DFT results

At the HSE06 + spin-orbit coupling level, Heusler LiAg2In shows a thermopower of the undoped material at 300 K assuming DOS-proportional scattering of -1 μV/K, a thermopower of the undoped material at 600 K assuming DOS-proportional scattering of -2 μV/K and a thermopower of the undoped material at 900 K assuming DOS-proportional scattering of -3 μV/K.
According to r2SCAN, the 197Au Mössbauer resonance in YMgAu2Ga2 in #164 has a quadrupole splitting ΔEQ of Au of 2.40 mm/s, a principal component of the electric field gradient at the gold site of 22.6 ×10²¹ V/m² and a η of the EFG at Au of 0.00.
According to r²SCAN + spin-orbit coupling, TaCrPt2 in P4/mmm has an orbital moment μL of Pt for spins parallel to the c axis of 0.011 μB, an orbital moment μL of Ta for spins parallel to the a axis of -0.068 μB and an orbital moment μL of Cr for spins parallel to the a axis of 0.010 μB.
According to r²SCAN + spin-orbit coupling, YMnIn5 in P4/mmm has a magnetic anisotropy energy density of 0.054 MJ/m³ and a magnetocrystalline anisotropy energy of 0.056 meV per magnetic atom.